crystal  symmetry  system  theory  remark  result
one H atom on free-standing monolayer h-BN with a four-atom hole (one B and its three neighbours)  -  -  rev-vdW-DF2 on r2SCAN+rVV10 geometries  r2SCAN+rVV10 missed the one such barrier measured; bonds of the sheet break open; partly strain, at r2SCAN+rVV10's lattice constant  energy of the penetration transition state with respect to the isolated atom -1.48 eV; energy of the penetration transition state referenced to ½ H₂ 0.94 eV; relative energy of the penetration transition state, pristine-sheet adatom reference -1.41 eV
bare α-Al2O3(0001)  -  etch step CH3Cl(g) → CH3 (on 1 O) + Cl (on 1 Al), with the surface's O-Al and O-Al formed (CH3Cl breaking its C-Cl bond), 1.37 nm² cell  rev-vdW-DF2//r2SCAN+rVV10  not checked against measurements  intrinsic barrier from the adsorbed state 1.08 eV; energy of the TS referenced to the separated reactants 0.24 eV; reverse activation energy 1.91 eV
monoclinic HfO₂  P2₁/c, monoclinic  Ba_{Hf}–Sr_{Hf} pair, charge -2, on the O site with 3 Hf at 2.04 to 2.14 Å, atom: Ba with 8 O at 2.35 to 3.29 Å, part of the defect  r2SCAN ΔSCF  such values missed their lab check, which had only other elements  Ba 3d core-level shift with respect to Ba_Hf in the -2 charge state 1.19 eV; initial-state contribution to the Ba 3d core-level shift relative to substitutional Ba on the Hf site in charge state -2 1.24 eV; final-state contribution to the Ba 3d core-level shift relative to Ba on the Hf site in charge state -2 -0.05 eV
clean AlN(10-10)  -  reaction Ga(C2H5)3(g) → Ga(C2H5)2* + C2H5* (dissociative adsorption; Ga(C2H5)2 goes to the N atom and C2H5 to the Al atom) at two top atoms that face each other across a trough (bare Al and bare N), 1.23 nm² cell  r2SCAN+rVV10  -  QTAIM (Bader) charge of the reacting Al atom at the transition state 2.47 e; QTAIM (Bader) charge of the reacting N atom at the transition state -2.31 e; QTAIM (Bader) charge of the reacting Ga atom at the transition state 1.34 e; QTAIM (Bader) charge of the reacting C atom at the transition state -0.69 e
hafnium zirconium oxide HfZrO₄  Pc, monoclinic  Al_{Hf}–La_{Hf} pair, polar orthorhombic phase, Hf and Zr in alternate (001) planes, charge -2, atom: Al with 5 O at 1.83 to 2.15 Å, part of the defect  DFT-r2SCAN  -  net Bader charge on Al in the ground state 2.50 e
amorphous GaZnO_x (Ga/Zn = 1/5)  -  O atom (of a hydroxyl; neighbours Ga at 1.89 Å (which has 4 O), Zn at 2.10 Å (3 O), Zn at 2.44 Å (5 O); H at 0.995 Å; 1.0 Å from the defect) at an O vacancy holding two H (charge +2; as one H on metal and a hydroxyl; the missing O was bonded to 4 Zn; nearest metals Zn at 1.9 Å, Zn at 2.0 Å, Zn at 2.4 Å, Zn at 2.7 Å and Zn at 3.5 Å)  HSE06 on r2SCAN geometries  such values missed their lab check; a learned potential made the glass  C_Q(¹⁷O) -5.09 MHz; quadrupole asymmetry parameter η 0.68
InAlP2  P-4m2  Mo on Al's site, in the growth that favours it most, with chemical potentials relative to the elements of -1.16 eV for Mo and -1.24 eV for Al  r2SCAN with HSE06 band edges  not checked against measurements  formation energy with the Fermi level at midgap 2.69 eV
Te on Se's site beside a vacancy of Se across the layer in free-standing monolayer 2H-WSe2  -  -  DFT-HSE06  not checked against measurements  ΔHf for q = 0 with solid Te and solid Se as reservoirs 3.84 eV
loss of a C atom from CH₃C* to the Al/Ru-terminated RuAl(110) surface, leaving CH₃* + C*  -  -  RPBE//rev-vdW-DF2  not checked against measurements  reaction energy with each species adsorbed separately 0.73 eV
interstitial Zn near the a-Al₂O₃/a-InGa₃Zn₂O₈ interface  -  0.7 Å into the amorphous InGa3Zn2O8 from interface 2, bonded to 4 O at charge +2, Fermi level at the VBM of amorphous InGa3Zn2O8, against hcp Zn  DFT-r2SCAN  one site in one model; includes a wider rearrangement of the stack; not checked against measurements  E_form(q = +2) -3.41 eV
baddeleyite (ZrO₂)  -  Pd_{Zr}, charge +1, spin 1/2, about C1 symmetry  r2SCAN on HSE06 geometries  a lower, rearranged state exists  net spin magnetization summed over all O sites 0.92 electrons; net spin magnetization summed over all Pd sites 0.10 electrons; net spin magnetization summed over all Zr sites -0.03 electrons
α-PdCl₂ (110) surface  -  reaction Pd* + 2 Cl* + 2 HI(g) → Pd vacancy + PdI2(g) + 2 HCl(g) at a top Pd atom (originally bonded to 4 Cl), 1.55 nm² cell  RPBE//r2SCAN+rVV10  r2SCAN+rVV10 missed its lab check on which materials etch; another spin state is close in energy  energy of the overall reaction per atom removed 1.10 eV
aqueous cleavage of the Si-O bond of Si(OH)2-O in the ring Si(OH)2O(SiH2O) (a cluster model of strained SiO2) by two HF  -  3 further explicit waters, etchant at 1 mol/L, its parts already together, associative path  ωB97M-V/SMD//B3LYP-D4  this method missed its lab check  activation free energy at 25 °C (largest rise from the reactants or any earlier minimum) 32.6 kJ/mol; log10(k_Eyring/s⁻¹) per bond at 25 °C with 1 mol/L pre-associated etchant 7.1
niobium nitride Nb₄N₃  I4/mmm, tetragonal  vanadium hopping between interstitial positions  DFT-r2SCAN  not checked against measurements  3D migration barrier 2.54 eV; dissolution energy of V at the rate-limiting saddle point (reference: bulk vanadium) 7.72 eV
non-crystalline In–Ga–Zn oxide with [In]:[Ga]:[Zn] = 2:1:3  -  O atom (neighbours Zn at 1.88 Å (which has 4 O), Zn at 1.91 Å (4 O), Zn at 1.93 Å (4 O); 2.98 Å from the defect) at an O vacancy (charge 0; the missing O was bonded to 2 In, 1 Ga and 1 Zn; nearest metals In at 2.3 Å, In at 2.4 Å, Zn at 2.5 Å, Ga at 3.0 Å and Zn at 3.2 Å), 1 eV broadening, energy scale calibrated to ZnO's measured peak  LAK with a full core hole on r2SCAN geometries  not checked against measurements; a learned potential made the glass  peak absorption cross section at the oxygen K edge (1st peak out of 2) 1.23 Mb; maximum cross-section σ_max of O K-edge absorption peak 2 of 2 0.47 Mb
reaction Ru(cymene)(tmm)* → Ru(cyclo[C(C(CH3)2)CHCHC(CH3)CHCH])(tmm)* + H* on Ru(0001) precovered with 3.8 NH per nm²  -  1.59 nm² cell, cymene: p-cymene, tmm: trimethylenemethane  RPBE//rev-vdW-DF2  -  change in transition-state energy from the clean surface, with both energies relative to the gas 1.09 eV